First-principles data

With DFT-r2SCAN, we obtain for hexagonal calcium silver phosphide CaAgP (P6$_{3}$/mmc) a calculated band gap of 0.44 eV.